compound & symmetry & theory & cell volume per atom [Å³/atom] \\
\hline
Al$_5$P$_2$As$_3$ & Cm, no. 8 & PET-MAD-S 1.6 (machine-learned potential) & 22 \\